Simulation summary

Task: estimate the DFT (PBEsol) result for Zr4CN [I41md].
Answer: average volume per atom 16.2 Å³/atom

Task: estimate the MACE-MPA-0 (machine-learned potential) result for BiSr2CsO5 [Immm].
Answer: average volume per atom 18.3 Å³/atom

Task: estimate the hybrid DFT (HSE06) result for the (11-20) surface of CoPtGe4 [R-3m] (4.1 Å film).
Answer: vacuum work function 4.51 eV

Q: What does DFT (r2SCAN) give for a Pb-for-In substitution (Pb_In) in InZr2N MAX phase (1 in 8)?
A: The electronic DOS in a window of about ±0.4 eV centered on the Fermi energy is 0.396 states/eV per atom.

Task: estimate the HISS+SOC result for PtSnO4 (010) [Cmmm] (13.2 Å film).
Answer: calculated minimum direct band gap 1.664 eV

Q: What does BLYP give for neutral interstitial Ir (Ir_i) in IrSc3Y3Te2 [P31m] (27-atom cell)?
A: The electronic DOS in a window of about ±0.4 eV centered on the Fermi energy is 0.860 states/eV per atom.

Task: estimate the DFT (LDA) result for the (001) surface of MoNiB2 [Pnma] (8.9 Å film).
Answer: vacuum work function 4.90 eV

Task: estimate the DFT (r2SCAN) result for Al2GaIn2As5 (100) [C2] (4.6 Å film).
Answer: surface energy 1.08 J/m2

Task: estimate the hybrid DFT (HSE06) result for a K-for-Sr substitution (K_Sr) (15-fold site) in Al2Cu4Sr3 [C2/m] (1 in 9).
Answer: electronic DOS in a window of about ±0.4 eV centered on the Fermi energy 0.422 states/eV per atom

Task: estimate the rev-vdW-DF2 result for PdLaGeP (100) [P4/nmm] (12.5 Å film) (remark: doubtful: it includes the strain energy of another functional's geometry).
Answer: surface energy 1.31 J/m2

Task: estimate the DFT (PBEsol) result for HgCaBr2 (11-20) [R-3m] (18.7 Å film) (remark: doubtful: the cells may differ in a second way, such as a distortion that only some of them made, so their differences needn't come from the stated change).
Answer: calculated energy gap 1.65 eV

Task: estimate the sX-LDA result for Al3In2P4Sb (11-20) [R3m] (8.2 Å film).
Answer: calculated energy gap 1.34 eV